Calculated properties

crystal & symmetry & system & functional & remark & energy of substitution [eV] \\
\hline
stannite Cu$_2$ZnSiTe$_4$ & - & Ti$_\text{Zn}$ defect, 1 in 5 & r²SCAN & - & 0.2 \\
CdHg$_2$ZnTe$_4$ & No. 111 & In$_\text{Zn}$ defect, 1 in 4 & r²SCAN & doubtful & 0.5 \\
Ta$_2$PdSe$_6$ & No. 12 & Bi$_\text{Se}$ defect (site 2 of 3), 1 in 18 & r2SCAN+rVV10 & doubtful: it includes the strain energy of another functional's geometry & 2.1 \\
weberite-type Na$_2$Te$_2$O$_7$ & - & Zn$_\text{Na}$ defect (site 1 of 2), 1 in 8 & MACE-MPA-0+D3(BJ) (machine-learned potential) & - & 0.9 \\
In$_3$S$_4$ & No. 141 & Zn$_\text{In}$ defect (6-fold site), 1 in 12 & HSE & doubtful: it includes the strain energy of another functional's geometry & -0.9 \\
TiSi2C3 & P3m1 & Zr substituting for Ti, 1 in 9 & HSE & doubtful: it includes the strain energy of another functional's geometry & 0.8 \\
SnGeSi$_{10}$ & No. 25 & Al$_\text{Si}$ defect (site 7 of 10), 1 in 20 & HSE & doubtful: it includes the strain energy of another functional's geometry & 0.9 \\
β-InSe & - & Be$_\text{Se}$ defect, 1 in 16 & r2SCAN+D3(BJ)-ATM & doubtful: it includes the strain energy of another functional's geometry & 4.3 \\
La$_2$Au$_4$ZnGa$_3$ & No. 21 & Zr$_\text{La}$ defect, 1 in 6 & HSE & doubtful: it includes the strain energy of another functional's geometry & 2.1 \\
kawazulite (Bi$_2$Te$_2$Se) & - & Cd$_\text{Bi}$ defect, 1 in 14 & r2SCAN+rVV10 & doubtful: it includes the strain energy of another functional's geometry & 0.4 \\
WMoSeTe$_3$ & - & Bi$_\text{Te}$ defect (site 1 of 3) in a sheet, 1 in 18 & PET-OMAD-S (machine-learned potential) & - & 0.8 \\
Cr$_2$AlC & No. 160 & substitutional vanadium impurity at the Cr site (site 2 of 2), 1 in 14 & vdW-DF-cx & doubtful: it includes the strain energy of another functional's geometry & -0.7 \\
InGaSe2 & P-6m2 & Sn substituting for Ga (next to 1 In and 3 Se), 1 in 12 & rVV10 & - & 1.0 \\
Ti2TaAl9 & P-1 & Zn substituting for Al (site 3 of 4), 1 in 18 & r²SCAN & - & 0.5 \\
Mg$_3$Sc$_2$Au$_2$Zn & No. 115 & Hg$_\text{Zn}$ defect, 1 in 4 & MS-B86bl & doubtful: it includes the strain energy of another functional's geometry & -0.3 \\
Ag$_5$Al$_7$ & No. 6 & Pt$_\text{Ag}$ defect (site 4 of 5), 1 in 10 & r²SCAN & - & -2.2 \\